Calculated properties

DD-PBE0 on HSE06 geometries predicts that Li on C's site in C (Fd-3m) (charge -1, spin 1, about Cs symmetry) (remark: such values missed their lab check; not corrected for spin contamination; D's sign means little) has a zero-field splitting D (spin-spin part only) of 2192 MHz and a size of the zero-field splitting E (spin-spin part only) of 644 MHz.